compound	system	functional	remark	ε(+4/+2) − E$_{VBM}$ of bixbyite In$_2$O$_3$ [eV]
near-interface C_O defect in a-Al$_2$O$_3$/In$_2$O$_3$(001) (bixbyite)	6.2 Å into the bixbyite In2O3 from interface 1	HSE06 hybrid DFT	one site in one model; a nearby site is lower; a lower state of another sort isn't counted; includes a wider rearrangement of the stack; an unsure charge correction; this method missed its lab check	2.38